compound	case	method	remark	E_vac − E_VBM [eV]
SnBrI	2D sheet	HSE06@PBE	doubtful	6.64
InTe	sheet	DFT (PBE)	-	5.43
PbSe	sheet, +4.8% biaxial strain in its plane	DFT (PBEsol)	-	4.92
Nb2MoS5Se	sheet	WC	doubtful	5.99
ordered Bi2S0.5Se2.5	2D sheet	rVV10	-	5.97
BN	sheet, +2.4% uniaxial strain along a shortest lattice vector, other dimensions held	DFT-LDA	-	6.14
InGaSeTe	2D sheet	hybrid DFT (HSE06)	doubtful	5.48
WSeTe	2D sheet, biaxial in-plane strain ε = -2.4%	HSE06@PBE	-	4.87